DFT results

According to r2SCAN, interstitial C at the asymmetric 53° grain boundary (12 -10 -2 3)/(-4 -6 10 13) in hcp Ru (site ranked 24 of 123 from the most stable by a learned potential, 0.77 solute atoms per nm²) has a nearest-neighbour C–Ru spacing (minimum) of 1.95 Å, a Bader charge q_B of the C impurity of -0.81 e and a volume of the Voronoi polyhedron around the C solute of 9.1 Å³.